Simulation summary

formula; system; method; remark; ¹⁷O QCC (C_Q) [MHz]
amorphous InGaZnO4 (cooled at 3 K/ps); "O atom (bonded to 1 Ga and 2 Zn; 3.36 Å from the defect) at an O vacancy (charge 0; the missing O was bonded to 1 In, 1 Ga and 1 Zn; nearest metals Ga at 1.5 Å, Zn at 1.8 Å, In at 1.8 Å, In at 3.4 Å and Zn at 3.4 Å)"; HSE06 on r2SCAN geometries; "such values missed their lab check; a learned potential made the glass"; 4.09